DFT results

Compound; Space group; Theory; Mean distance from Pd to its 8 nearest neighbours [Å]
PdPtSn8; C222; DFT-PBEsol; 2.788
PdAuPb8; C222; DFT-PBEsol; 2.882